DFT-HSE06 gives ordered AlP₀.₅As₀.₅ (P4̄m2) (under 2 GPa pressure) a calculated Eg of 1.89 eV.